Crystal, Symmetry, Functional, Result
La2MgPd3Sb4, #115, DFT (r2SCAN), principal EFG component V_zz at the La site 4.81 ×10²¹ V/m²; La-site field-gradient asymmetry parameter 0.08; unsigned quadrupole coupling constant (QCC) of La 23.9 MHz; highest zero-field quadrupole resonance frequency of the La nuclei 5.13 MHz; principal EFG component V_zz at the Mg site -0.45 ×10²¹ V/m²; Mg-site field-gradient asymmetry parameter 0.00
TiFeRuRh, F-43m, DFT (r2SCAN), unscreened Drude plasma energy 3.50 eV; lowest plasmon excitation energy 9.96 eV; solar absorptance of an opaque sample 41 %; visible light transmittance of a 10 nm film 12 %; average imaginary part of the interband relative permittivity (800–2500 nm) 36